DFT results

We ran r²SCAN+SOC on Al$_{2}$PtCu (Pmmm) (cell parameters taken from IrPtAl$_{2}$) and found that its density of electronic states g(E) within roughly 0.2 eV on either side of the Fermi level is 0.299 states/eV per atom and its mean carrier speed at the Fermi energy is 7.703 10⁵ m/s.
We ran TM on FeSr$_{2}$O$_{2}$F$_{2}$ (I4/mmm) (under uniaxial strain of -3.6% in the [110] direction) and found that its density of electronic states g(E) within roughly 0.2 eV on either side of the Fermi level is 0.283 states/eV per atom, its degree of spin polarisation around E$_{F}$ is -76.16 % and its maximum site-projected spin moment is 3.037 μ_B.
When CGe (C2/m) is calculated with DFT-PBEsol, the density of electronic states g(E) within roughly 0.2 eV on either side of the Fermi level is 0.032 states/eV per atom.
We ran TM on Hf2NbSe2Te4 (P3m1) (+0.5% uniaxial strain along [11-20]) and found that its density of electronic states g(E) within roughly 0.2 eV on either side of the Fermi level is 0.404 states/eV per atom.
When TiVGe (P$\bar{6}$2m) is calculated with HISS, the density of electronic states g(E) within roughly 0.2 eV on either side of the Fermi level is 0.467 states/eV per atom.
We ran rev-vdW-DF2 on CrTa$_{5}$ (P4/mmm) and found that its density of electronic states g(E) within roughly 0.2 eV on either side of the Fermi level is 1.285 states/eV per atom.
When AgHfSc$_{2}$ (P4/mmm) is calculated with DFT-PBEsol, the density of electronic states g(E) within roughly 0.2 eV on either side of the Fermi level is 1.026 states/eV per atom, the mean carrier speed at the Fermi energy is 2.808 10⁵ m/s, the VRH shear modulus G is 41.62 GPa, the VRH Young's modulus is 107.3 GPa, the C$_{11}$ is 148.8 GPa and the C$_{12}$ is 37.33 GPa.
When Ga$_{6}$HfY (P4/mmm) is calculated with hybrid DFT (HSE06) (remark: doubtful), the density of electronic states g(E) within roughly 0.2 eV on either side of the Fermi level is 0.158 states/eV per atom.